First-principles data

With ωB97M-V//r²SCAN+rVV10, we obtain for the reaction O-H* + ZnEt2 → O-ZnEt* + C2H6 (first ligand exchange) on GaN(0001) with 0.75 ML OH and 0.25 ML H₂O on the uppermost Ga atoms (ML per top Ga) (A = 1.05 nm² per surface cell) (remark: not checked against measurements; the polar slab has an unscreened field) an adsorption energy of the reactant before it reacts (negative values mean binding) of -0.60 eV.
Calculations on N₂ adsorbate on a bare β-Si₃N₄(0001) slab (not dissociated, surface concentration 0.67E14 cm-2) with r²SCAN+rVV10 (remark: the surface is metastable, as it has a lower form) yield a shortest adsorbate–surface N–Si distance of 2.00 Å and a largest-magnitude change in N-N bond length on adsorption (signed) of 0.001 Å.
Calculations on the reaction Ir(EtCp)(cod)* + O* → Ir(EtCp)* + cyclo[CH(O)CH2CH2CHCHCH2CH2CH]* on Ir(211) precovered with 7.7 O per nm² (1.82 nm² cell, cod: 1,5-cyclooctadiene) with rev-vdW-DF2 (remark: this method missed its lab check on clean surfaces' barriers; the path may rise further; only an estimate, as no saddle converged; further bonds break past the saddle) yield an activation barrier with respect to the separately adsorbed reactants of 3.05 eV.
With optB88-vdW//rev-vdW-DF2, we obtain for the elementary step HCO* → CH* + O* at the Hf/N-terminated (100) surface of HfN (remark: not checked against measurements) a surface reaction energy ΔE, each adsorbate in its own cell of -0.02 eV.
With TASK on r²SCAN geometries, we obtain for β-Ga₂O₃ (C2/m) with substitutional P_Ga at a concentration of 3.2×10²¹ cm⁻³ (8.33% of Ga sites) (ordered array of neutral impurities, 4 nearest-neighbor O, pure host's r2SCAN lattice, local symmetry Cs, spin-orbit coupling neglected) (remark: not checked against measurements; another form is close in energy, and other methods may prefer it) a zone-folding-corrected conduction-band group velocity relative to the undoped band's, at the Fermi level that one electron per dopant would give of 0.92, a Bloch spectral weight of the unfolded CB where EF would lie if each dopant donated one electron of 81 %, a P-projected weight of the conduction band at the EF expected for one electron per dopant of 2.9 % and a conduction-band character from the original atom on the dopant site before substitution, at the one-electron-per-dopant Fermi level of 4.0 %.
Calculations on the reaction Ti* + 4 F* + 2 Ga(NMe2)3(g) → Ti vacancy + TiF2(NMe2)2(g) + 2 GaF(NMe2)2(g) at a top Ti atom (originally bonded to 4 O and 2 F) on fluorinated anatase TiO2(101), with 10.3 F per nm² (1.16 nm² cell) with HSE06-D3(BJ)//r²SCAN+rVV10 (remark: r2SCAN+rVV10 missed its lab check on which materials etch) yield a total reaction energy per atom removed of 3.91 eV.
Calculations on the gas-phase dissociative ionization e⁻ + SePh2 → SePh⁺ + Ph + 2 e⁻ with r²SCAN-D4//ωB97X-D3(BJ) (remark: not checked against measurements) yield a thermochemical threshold at 0 K of 10.95 eV.
Calculations on O-site C adjacent to Hf-site Lu (C(O)–Lu(Hf)) in monoclinic hafnium dioxide (charge 0, spin 1/2, on the O site with 3 Hf at a mean 2.08 Å, about C1 symmetry, nucleus: C with 1 O at 1.47 Å and 2 Hf at 2.14 to 2.22 Å, part of the defect and with the most spin) with DD-PBE0 on HSE06 geometries yield a ¹³C isotropic hyperfine parameter a_iso of 80.0 MHz, a dipolar ¹³C hyperfine coupling constant T (A∥ = a_iso + 2T) of 64.5 MHz and a spin-up minus spin-down electron count in the atom's Voronoi cell of 0.719 electrons.
With r²SCAN+rVV10, we obtain for the band of the wag of NH2 bonded to Al (mixed with the rock of NH2 bonded to Al; the 2nd highest in wavenumber of 4 such; 2 modes per cell) on AlN(0001), with NH2 on three in four of the top Al atoms and NH3 on the rest (1.0 nm² cell) (remark: the slab has an unscreened polarization field) a share of the assigned vibration in the band of 49 %.
Calculations on gaseous PdMe2(PMe3)⁻ (doublet, anion of: dimethyl(trimethylphosphine)palladium) with ωB97X-D3(BJ) yield a shortest distance from the central palladium atom to a ligand carbon atom of 2.128 Å, a longest Pd–C distance from the central atom to a ligand of 2.164 Å, a r(Pd-P) of 2.213 Å, a θ_C-Pd-C of 93 deg, a narrowest C–Pd–P angle of 91 deg and a maximum C–Pd–P valence angle of 176 deg.
Calculations on N-site S adjacent to a B vacancy (S(N)–V(B)) in cubic boron nitride (ground-state structure at each charge state q) with HSE06 (remark: not checked against measurements) yield a charge-state transition level (2−/−) referenced to the VBM of 3.41 eV, a pressure derivative of the (-1/-2) level position above the valence-band maximum of 17 meV/GPa and a ∂(E_CBM − ε(-1/-2))/∂P of -14 meV/GPa.
Calculations on NO on Cp-precovered Mo(110) (2.3 Cp/nm²) (in-plane cell area 1.75 nm²) with optB88-vdW//rev-vdW-DF2 (remark: the same calculation in rev-vdW-DF2 missed its lab check on clean surfaces) yield an adsorption energy E_ads (negative = bound) of -3.95 eV.
With HSE06 on r²SCAN geometries, we obtain for an In atom (neighbours O at 2.05, 2.09, 2.13, 2.15 and 2.16 Å; nearest metal Zn at 3.03 Å; 2.49 Å from the defect) at an O vacancy holding one H (charge 0; as H on metal; the missing O was bonded to 1 In and 2 Ga; nearest metals Ga at 1.8 Å, Ga at 2.0 Å, In at 2.5 Å, In at 2.6 Å and Ga at 3.5 Å) in a-InGaZnO (In:Ga:Zn = 2:3:1) (remark: a learned potential made the glass; it may ionize in a larger cell; this form is never the stable one in HSE06) a site-projected s spin magnetisation (PAW sphere) of 0.005 electrons, a np↑ − np↓ within the atomic PAW sphere of 0.001 electrons and a net spin of d character in the atom's projector augmented-wave sphere of 0.000 electrons.
With rev-vdW-DF2, we obtain for the reaction (CH3)2NNH2* → N(CH3)2* + NH2* on Rh(111) precovered with 2.5 Me-amd per nm² (1.57 nm² cell, Me-amd: N,N'-dimethylacetamidinate) a breaking N–N bond length in the transition state of 2.00 Å, a rigid-slab imaginary frequency at the first-order saddle point, given as a positive number of 216 cm-1, a total net Bader charge of the adsorbed species in the TS geometry of -0.10 e and an E_ZPE(TS) − E_ZPE(IS) of -0.11 eV.
Calculations on an Al atom (in AlCl2; bonded to 2 Cl, and to Cl of the surface) of reacted AlMeCl2 (split into AlCl3 (with Cl from the slab, with no bond to the surface) and CH3 (on Si)) on Si(100)-(2×1), with one Cl on each dimer atom (coverage 0.85 per nm²) with HSE06 ΔSCF on r²SCAN+rVV10 geometries (remark: not checked against measurements; other products may be lower) yield a core-level Al 2p3/2 binding-energy shift (relative to Al bonded to C and 2 Cl in gaseous AlMeCl2) of -0.41 eV.
Calculations on N on Ge's site next to interstitial O in diamond-cubic Ge in Fd-3m (at the measured lattice, charge 0, spin 1/2, about C1 symmetry, nucleus: Ge with 3 Ge at 2.45 Å, with the most spin) with PBEsol on HSE06 geometries (remark: the isotropic part lacks core polarization) yield an isotropic ⁷³Ge hyperfine constant of -128 MHz and a ⁷³Ge axial hyperfine parameter b (defined by A∥ = a + 2b) of -15.5 MHz.